formula, space group, system, functional, result
L12 PtNi3 (111) surface, Pm-3m, 4.2 Å thick layer, r2SCAN meta-GGA, density of states within about 0.2 eV of the Fermi level 1.095 states/eV per atom; spin polarisation near the Fermi level -66.80 %; largest spin moment on one atom 0.977 μB; orbital moment of the most magnetic element 0.040 μB
HfNiP, Pnma, -, N12, density of states within about 0.4 eV of the Fermi level 0.494 states/eV per atom